Simulation summary

| crystal | space group | functional | result |
|---|---|---|---|
| Zn4CuRhLa2 | Amm2 | DFT-r2SCAN | mean atomic volume 19 Å³/atom |
| Ca2Tl2O5 | Cmc21 | r2SCAN shifted to the HSE06 gap | refractive index n (λ → ∞) 2.19; electronic part of the relative permittivity (εel) 4.78; RI at 589 nm 2.31; optical birefringence (λ → ∞) 0.116; birefringence Δn at 589 nm 0.138; E_onset (direct absorption, α = 1/μm) 2.73 eV |
| orthorhombic ScGdO3 | - | DFT-r2SCAN | number of electrons in occupied 5d states per Gd atom 1.2; normalized first moment of the occupied Gd 5d projected density of states about the VBM -2.19 eV; number of electrons in occupied 4f states per Gd atom 7.1; normalized first moment of the occupied Gd 4f projected density of states about the VBM -2.21 eV; number of electrons in occupied 3d states per Sc atom 1.2; normalized first moment of the occupied Sc 3d projected density of states about the VBM -2.21 eV |
| PtIrSr2N | P4/mmm | DFT-r2SCAN | hyperbolic bandwidth 0.40 eV; avg. Im ε_inter for λ from 800 to 2500 nm 20 |
| LaCoAs2 | Cmmm | DFT-r2SCAN | number of electrons in occupied 5d states per La atom 2.1; number of electrons in occupied 4f states per La atom 0.2; centre of gravity of the occupied La 4f states with respect to the Fermi energy -1.80 eV; number of electrons in occupied 3d states per Co atom 7.9; centre of gravity of the occupied Co 3d states with respect to the Fermi energy -1.97 eV; number of electrons in occupied 4s states per As atom 1.6 |
| Al3Cu2 | P-3m1 | DFT-r2SCAN | intensity reflection coefficient at 450 nm 59 %; intensity reflection coefficient at 550 nm 58 %; intensity reflection coefficient at 633 nm 58 %; intensity reflection coefficient at 650 nm 58 % |
| PtFeTi2Sb2 | I-42d | DFT-r2SCAN | ΔHf -0.7 eV atom⁻¹ |
| InCuTi4C2 | P-6m2 | DFT-r2SCAN | λ_dip (reflectance) 600 nm; reflectivity at the dip 44 % |
| Zn4La5Ba | P4/mmm | DFT-r2SCAN | volume scaling exponent of the magnetic moment 2.04; inverse volume compressibility 28.6 GPa |
| Zn3Ag2Mg2 | C2/m | DFT-r2SCAN | nearest-neighbour spacing d(Zn–Zn) 2.51 angstrom; Ag–Zn nearest-neighbor distance 2.63 angstrom; Mg–Ag nearest-neighbor distance 2.78 angstrom |
| Ba3In2As4 | C2/m | r2SCAN+rVV10 | mean atomic volume 31 Å³/atom |
| BaAg2SiTe4 | I222 | r2SCAN+rVV10 | shear modulus of elasticity 12.8 GPa; modulus of elasticity 33.9 GPa; Poisson's ratio ν 0.32; calculated density 5.88 g/cm3; inverse volume compressibility 28.1 GPa; universal anisotropic index 1.2 |